Compound & Space group & Case & Method & Remark & Result \\
\hline
TaN & P-6m2 & Br trapped at a vacancy of N, Br next to 6 Ta and 8 N & PBEsol on rescaled r2SCAN geometries & not checked against measurements; the small cell strains the interstitial, raising its energy & binding energy of interstitial Br to the vacancy (positive if they attract, without zero-point energy) 8.50 eV; binding energy of interstitial Br to the vacancy (positive if they attract, with zero-point energy from r2SCAN) 8.50 eV \\
titanium monoaluminide & P4/mmm & Br at a vacancy trap on the Ti sublattice, bromine with 4 Ti and 8 Al in its coordination shell & RPBE on rescaled r2SCAN geometries & not checked against measurements; run without spin, though r2SCAN would give the crystal moments & binding energy of interstitial Br to the vacancy (positive if they attract, without zero-point energy) 3.38 eV; binding energy of interstitial Br to the vacancy (positive if they attract, with zero-point energy from r2SCAN) 3.40 eV \\
Ni2Al3 & P-3m1 & Br trapped at a vacancy of Al, the lowest of the inequivalent Al sites, Br next to 5 Ni and 3 Al & DFT-r2SCAN & not checked against measurements; the lowest interstitial has a host atom off its site, which may take a high barrier to reach; includes the vacancy's move to another kind of site & binding energy of interstitial Br to the vacancy (positive if they attract, without zero-point energy) 3.35 eV; binding energy of interstitial Br to the vacancy (positive if they attract, with zero-point energy) 3.35 eV \\